{"compound": "monoclinic HfO₂", "system": "scandium-hydrogen pair (Sc_Hf–Hᵢ), lowest-energy structure taken separately for each charge", "method": "HSE", "remark": "not checked against measurements", "trace of the relaxation volume tensor for q = +1, E_F at the VBM [Å^3]": 1.2, "V_rel (q = +1, E_F = CBM) [Å^3]": 1.3}
{"compound": "alpha-Al₂O₃", "system": "calcium-vacancy pair (Ca_Al–V_Al), lowest-energy structure taken separately for each charge", "method": "r²SCAN", "remark": "not checked against measurements", "trace of the relaxation volume tensor for q = -2, E_F at the VBM [Å^3]": 16.3, "V_rel (q = -2, E_F = CBM) [Å^3]": 0.4, "rate of change of the formation energy with equibiaxial tensile strain in (001), charge -2, Fermi level at the top of the valence band [meV/%]": -456, "strain sensitivity of the defect formation energy under [100] uniaxial tensile stress, signed minimum over orientations (q = -2, Fermi level at VBM) [meV/%]": -243, "upper limit over orientations of the formation energy vs. tensile strain slope, uniaxial stress along [100], charge -2, Fermi energy at the valence band edge [meV/%]": -81}